Crystal, Case, Method, Remark, μ_H in the PAW sphere at defect charge state q = +1 [Bohr magnetons]
cubic boron arsenide, H_As center, r2SCAN, this charge state isn't settled, 0.01